Calculated properties

Compound	Space group	Method	Remark	Result
AgAuSn	R3m	r²SCAN+SOC	doubtful: it includes the strain energy of another functional's geometry	formation energy from the elements 0.09 eV per atom
CuAl	P4/mmm, #123	PBEsol	-	electronic density of states near the Fermi level (within about 0.2 eV) 0.296 states/eV per atom; Fermi-surface average of vF 9.166 10⁵ m/s; Drude ħω_p (rms average over x, y and z) 7.878 eV; basal-plane Drude plasma energy ħω_p 7.342 eV; intraband plasma frequency ωp (E ∥ c) 8.853 eV; orientationally averaged ρλ figure of merit 8.542 10⁻¹⁶ Ω m²